Calculated properties

Compound; System; Functional; Remark; Result
Si(110) surface with its remaining dangling bonds terminated by H; reaction SiH3Cl(g) → SiH2Cl* + H* (dissociative adsorption) at two top atoms that surface each other across a trough (bare Si and bare Si), 1.25 nm² cell; transition-state theory on r2SCAN+rVV10; this method missed its lab check on barriers; "log10 of the rate of crossing the barrier in s⁻¹ (from the gas at 1 Torr, per free site, 400 °C) 2.8; log10 of the rate of crossing the barrier in s⁻¹ (from the gas at 1 Torr, per free site, 600 °C) 2.8; log10 of the rate of crossing the barrier in s⁻¹ (from the gas at 1 Torr, per free site, 800 °C) 2.8; log10 of the rate of crossing the barrier in s⁻¹ (from the gas at 1 Torr, per free site, 1000 °C) 2.9; log10 of the rate constant of crossing the barrier in s⁻¹ (from the adsorbed state, 400 °C) 10.9; log10 of the rate constant of crossing the barrier in s⁻¹ (from the adsorbed state, 600 °C) 11.1"
α-cristobalite SiO2(101) with 4.9 ≡Si-OH per nm² (one OH per surface Si bearing it); "etch step (*NH)(*O)2SiF + HCl(g) → (*O)2SiClF···*NH2 (HCl adding across the Si-N back bond; NH in place of one of the site's O neighbours), 1.63 nm² cell"; transition-state theory on r2SCAN+rVV10; this method missed its lab check on barriers; "log10 of the rate of crossing the barrier in s⁻¹ (from the gas at 1 Torr, per free site, 25 °C) -6.0; log10 of the rate of crossing the barrier in s⁻¹ (from the gas at 1 Torr, per free site, 250 °C) -2.5; log10 of the rate of crossing the barrier in s⁻¹ (from the gas at 1 Torr, per free site, 600 °C) -0.6; log10 of the rate constant of crossing the barrier in s⁻¹ (from the adsorbed state, 25 °C) -1.8; log10 of the rate constant of crossing the barrier in s⁻¹ (from the adsorbed state, 250 °C) 4.0; log10 of the rate constant of crossing the barrier in s⁻¹ (from the adsorbed state, 600 °C) 7.0"